Calculated properties

c-Si, substitutional Te adjacent to substitutional Ge (Te_Si–Ge_Si), charge +2, atom: Si with 3 Si at 2.34 to 2.35 Å and 1 Te at 2.62 Å, 2.6 Å from the defect
functional: HSE06 ΔSCF on r²SCAN geometries
remark: such values missed their lab check; one k-point can split like atoms by about 0.3 eV; the frozen core may make Si's shifts 10 to 20% too large
Si 2p binding energy shift with respect to the pristine bulk: 1.33 eV

gas-phase reaction TaEt4 → TaEt3 + Et
functional: a collision-limit estimate on PBE0-D3(BJ)
remark: not checked against measurements; a ground state's spin is unsure
log₁₀ of the upper-bound high-pressure-limit rate coefficient in s⁻¹ at 200 °C: -11.5
log₁₀ of the upper-bound high-pressure-limit rate coefficient in s⁻¹ at 300 °C: -6.1
log₁₀ of the upper-bound high-pressure-limit rate coefficient in s⁻¹ at 400 °C: -2.3

monoclinic ZrO₂ (P2₁/c, monoclinic), O-site vacancy adjacent to a C-on-O substitution (V_O–C_O), charge -1, spin 1/2, on the O site with 4 Zr at a mean 2.21 Å and the O site with 3 Zr at a mean 2.09 Å, about C1 symmetry, nucleus: Zr with 7 O at 2.06 to 2.28 Å, 3.39 Å from the atom with the most spin
functional: PBEsol on HSE06 geometries
remark: hardly checked against measurements for such a metal; much of the isotropic part may be the PAW potential's error; the isotropic part is numerically unsure by about 3 MHz; the orbital term is left out, and may be large; the isotropic part lacks core polarization
⁹¹Zr isotropic hyperfine coupling constant: -10.3 MHz

gas-phase dissociative ionization e⁻ + AlH3(NEtMe2) → AlH2(NEtMe2)⁺ + H + 2 e⁻
functional: ωB97M-V//ωB97X-D3(BJ)
remark: not checked against measurements
thermochemical threshold Eth(0 K): 8.75 eV